Crystal, Theory, Lowest optical phonon frequency at Γ (imaginary shown as negative) [cm⁻¹]
cubic Laves phase ScCo2, MACE-MPA-0 (machine-learned potential), 130.8